Simulation summary

Crystal  Space group  System  Method  Result
Sr₃LaRhO₆  #167  -  r2SCAN meta-GGA  Sr-projected mean phonon frequency 139 cm-1; La-projected mean phonon frequency 150 cm-1; Rh-projected mean phonon frequency 239 cm-1; O-projected mean phonon frequency 363 cm-1
AgScZrS₄  #74  calculated at 600 K  r2SCAN meta-GGA  heat-carrier mean free path (median) 16 nm; v_median of heat-carrying phonons 2.1 km/s; median phonon lifetime (heat-carrying modes) 6.0 ps
3R beta-CuSCN  R3m  electrons  r²SCAN + SOC  thermopower at 300 K for a doping level of 1e+18 cm⁻³ -717 μV/K; thermopower at 300 K for a doping level of 1e+19 cm⁻³ -519 μV/K; thermopower at 300 K for a doping level of 1e+20 cm⁻³ -322 μV/K; thermopower at 300 K for a doping level of 1e+21 cm⁻³ -136 μV/K
BaAsSe₃  #14  -  r²SCAN+rVV10 and r²SCAN  ν of the strongest IR band 305 cm-1; highest infrared intensity among the vibrational modes 103 km/mol; summed IR intensity ΣI_IR 557 km/mol; max. polar LO freq. 324 cm-1